Computed values

We ran r2SCAN on GeHoPd (Pmmn) and found that its cell volume per atom is 19.1 Å^3/atom.
When CaMgNi10 (Pmmm) is calculated with r2SCAN, the shortest Ni–Ni distance is 2.35 Å, the minimum Mg–Ni interatomic distance is 2.66 Å and the minimum Ca–Ni interatomic distance is 2.81 Å.
We ran r2SCAN on Nb2Pd3 (I4/mmm) and found that its partial DOS of Nb 4d states at E_F per eV and Nb atom is 0.90 and its partial DOS of Pd 4d states at E_F per eV and Pd atom is 0.31.
We ran r2SCAN+rVV10 on Br8Cl2Sr5 (P4/n) and found that its formation energy from the elements is -2.54 eV atom⁻¹.
We ran r2SCAN on SrZn2Ga (Amm2) and found that its average volume of strontium atoms by Bader partitioning is 20.6 Å^3, its average volume of zinc atoms by Bader partitioning is 20.6 Å^3 and its average volume of gallium atoms by Bader partitioning is 25.2 Å^3.
When ScZnZr4 (C2/c) is calculated with r2SCAN, the ρλ product along the least favorable axis is 24.2 ×10⁻¹⁶ Ω m².
When Ag6Cl12In (R-3) is calculated with r2SCAN+rVV10, the ω_p is 1.28 eV, the root-mean-square Fermi velocity is 2.18 ×10⁵ m/s, the ρ_0 × λ is 67.9 ×10⁻¹⁶ Ω m², the ħω_p,min is 0.14 eV, the ω_p,max is 1.56 eV and the electrical resistivity times electron mean free path (ρ·λ) for transport along the best axis is 45.5 ×10⁻¹⁶ Ω m².
When Ba7N6Si (Pbcn) is calculated with r2SCAN, the Si-site V_zz is -0.24 ×10²¹ V/m² and the Si-site field-gradient asymmetry parameter is 0.82.
We ran r2SCAN on Al16Hf6Rh7 (Fm-3m) and found that its Hf-site V_zz is 20.1 ×10²¹ V/m², its Hf-site field-gradient asymmetry parameter is 0.00, its magnitude of the Hf quadrupole coupling constant is 1634 MHz and its position of the highest-frequency peak in the hafnium NQR spectrum is 350 MHz.
We ran r2SCAN on SSc2 (P4/nmm) and found that its fractional change in magnetic moment per fractional change in volume is 1.03 and its bulk modulus B is 76.8 GPa.
When K3CeCr2O8 (Cm) is calculated with r2SCAN+U, the net magnetic moment μ is 0.21 μ_B/atom.
When AlGeMn6 (P4/mmm) is calculated with r2SCAN, the Al-site V_zz is -0.79 ×10²¹ V/m², the Al-site field-gradient asymmetry parameter is 0.00, the magnitude of the Al quadrupole coupling constant is 2.81 MHz, the position of the highest-frequency peak in the aluminum NQR spectrum is 0.844 MHz, the Ge-site V_zz is 1.37 ×10²¹ V/m² and the Ge-site field-gradient asymmetry parameter is 0.00.